Calculations on a surface Cu atom (bonded to 9 Cu, and to B of the adsorbate; level with the adsorbate-free surface's top heavy atom; one of 2 alike) beside intact adsorbed BCl2 on bare Cu(111) surface (θ = 1.14 nm⁻²) with r2SCAN ΔSCF on r2SCAN+rVV10 geometries (remark: its lab check passed, but had no case like this) yield a Cu 2p3/2 core-electron binding energy (CEBE) from E_F on a scale anchored to one measured line of 933.02 eV, an E_B(Cu 2p3/2) − E_B(substrate Cu 2p3/2) of 0.22 eV, an initial-state contribution to the Cu 2p3/2 core-level shift relative to the substrate peak of 0.32 eV and a final-state contribution to the Cu 2p3/2 core-level shift relative to the substrate peak of -0.10 eV.